First-principles data

compound, space group, case, method, remark, harmonic sulfur–germanium stretch constant for the 4 closest germanium atoms [eV/Å²]
diamond-cubic Ge, Fd-3m, "S at a substitutional site, charge state q = 0", HSE06 hybrid DFT, "rough, as its electronic state depends on the k-points; the force constants are rough", 1.5